With transition-state theory on optB88-vdW//r²SCAN+rVV10, we obtain for tetrakis(dimethylamido)hafnium adsorbed on a full inhibitor layer of butylphosphonic acid (bound by BuPO3H2 → PC4H10O3* + ½ H2; 5.4 per nm²), less one molecule per cell, on clean Cu(111) surface (1.48 nm² cell, gas at 10 Pa) (remark: not checked against measurements; the reference layer relaxed to a lower form; with estimated vibrations) a log10 of the equilibrium fractional coverage by the intact molecule, ignoring reactions (250 °C) of -8.9.
Calculations on tris(dimethylamino)(methyl)silane adsorbed on amorphous Al₂O₃ film surface with an areal OH density of 7.2/nm² (1.11 nm² cell, gas at 10 Pa) with transition-state theory on rev-vdW-DF2//r²SCAN+rVV10 (remark: not checked against measurements; one patch of a glass that a learned potential made; the slab has a lower form) yield a log10 of the equilibrium fractional coverage by the intact molecule, ignoring reactions (250 °C) of -9.2.